DFT results

compound & case & functional & remark & result \\
\hline
WSe2 & lattice W atom given an initial recoil energy, 2H polytype, bonded to 6 Se, 150-atom cell at 0 K, r2SCAN+rVV10 lattice, recoil about 3° off [10-10] and 65° from a bonded neighbour, impact parameter 1.5 Å to the W atom 2.9 Å ahead, single trajectory at 29.7 eV recoil energy & r²SCAN molecular dynamics & - & PKA displacement at t = 9.12 fs 0.50 Å; PKA displacement at t = 13.35 fs 0.73 Å; PKA displacement at t = 20.03 fs 1.06 Å; PKA displacement at t = 29.56 fs 1.50 Å; PKA displacement at t = 44.22 fs 2.04 Å; PKA displacement at t = 65.75 fs 2.43 Å \\
InGaAs2 & recoiling Ga atom, CuAu-ordered zinc blende structure, bonded to 4 As, 144-atom cell at 0 K, kicked along [0.79 -1 -0.08], 30° from pointing at a bonded neighbour, on a line that passes 0.6 Å from the Ga atom 4.1 Å ahead, one trajectory after a recoil of 13.1 eV & r²SCAN molecular dynamics & - & PKA displacement at t = 59.08 fs 2.32 Å; PKA displacement at t = 89.02 fs 2.98 Å; PKA displacement at t = 128.94 fs 3.43 Å; PKA displacement at t = 196.44 fs 3.91 Å; PKA displacement at t = 293.42 fs 4.29 Å; PKA displacement at t = 435.81 fs 3.69 Å \\
InGaZnO4 & lattice O atom given an initial recoil energy, layered, Ga/Zn-ordered structure, axes b < a < c, bonded to 2 Ga and 2 Zn, 182-atom cell at 0 K, kicked about 3° off [-100], 58° from pointing at a bonded neighbour, on a line that passes 0.5 Å from the Ga atom 3.9 Å ahead, one trajectory after a recoil of 24.8 eV & r²SCAN molecular dynamics & may be off, as a trajectory didn't conserve energy well & PKA displacement at t = 27.81 fs 2.72 Å; PKA displacement at t = 41.12 fs 2.60 Å; PKA displacement at t = 62.54 fs 3.66 Å; PKA displacement at t = 94.19 fs 4.27 Å; PKA displacement at t = 138.45 fs 4.13 Å; PKA displacement at t = 207.8 fs 3.89 Å \\